Computed values

formula, space group, system, functional, result
Cd2Hg3Te5, Imm2, "(100) surface, 9.2 Å film", DFT (PBEsol), electron affinity 4.1 eV
KZnP, P6_3/mmc, "(11-20) surface, 10.1 Å film", DFT (PBEsol), ionization energy 4.0 eV
GaAlSeS, P3m1, "neutral S vacancy, 36-atom cell, from the pure elements", MACE-MPA-0+D3(BJ) (machine-learned potential), formation energy 3.8 eV
CaWO4, I41/a, "Mn substituting for W, 12.5% Mn", r2SCAN meta-GGA, net spin moment of the cell 1 μB; largest spin moment on one atom 0.827 μB